Calculated properties

* MoW2Si6 [Fmmm, No. 69]: PBE density of states within about 0.4 eV of the Fermi level 0.127 states/eV per atom
* NiAgIn4 [I422], (100) surface, 13.3 Å film: PBEsol density of states within about 0.2 eV of the Fermi level 0.470 states/eV per atom